crystal	system	theory	remark	O 1s chemical shift in binding energy, referenced to the average of all O sites in the defect-free film [eV]
amorphous InGaZnO4 (a-InGaZnO4)	O atom (of a hydroxyl; neighbours Zn at 1.95 Å (which has 4 O), Zn at 2.17 Å (4 O), In at 2.27 Å (6 O); H at 0.972 Å; 0.97 Å from the defect) at interstitial H (charge -1; as a hydroxyl; nearest metals Zn at 2.3 Å, In at 2.4 Å, Zn at 2.4 Å, Zn at 2.5 Å and Zn at 2.8 Å)	LAK ΔSCF on r2SCAN geometries	a learned potential made the glass; it may ionize in a larger cell; metals trap two of the electrons, and in HSE06 such forms are almost never as stable as charge +1; includes a lasting rearrangement of the glass; without the cell's charged background, about 0.2 eV higher per unit of positive charge	1.80